PBEsol gives KNa2Sb (space group Fm-3m) a minimum optical phonon frequency ω$_{min}$ at the Γ point (imaginary modes negative) of 91.83 cm^-1, a direction-averaged lattice contribution to the thermal conductivity at 300 K of 1.175 W/(m K) and a Tr(κ$_{L}$)/3 at 300 K with zero isotopic mass variance of 1.176 W/(m K).